Calculated properties

* scheelite-type YVO4 (space group I41/a), Sc(V), 1 of 4 replaced: r²SCAN-L total magnetic moment per cell 2 μB, largest atomic spin magnetic moment 0.513 μB
* Rb2Ag2GeS4 (space group C2/c), As(S) (site 2 of 2), 1 of 16 replaced: LDA total magnetic moment per cell 1 μB, largest atomic spin magnetic moment 0.564 μB